DFT results

DFT (r2SCAN) gives Lu2SiGeS2 (P-4m2) a volume of 19.3 Å³/atom.
PBEsol0 gives Be4CdS8Zn3 (P3m1, no. 156) a theoretical band gap of 3.87 eV.
HSE12 gives Cu3Zn (P4/mmm, no. 123) a theoretical band gap of 0.00 eV.
DFT (PBEsol) gives AlNbO4 (P2/c) (remark: without LO-TO splitting) a highest zone-center phonon of 831 cm-1.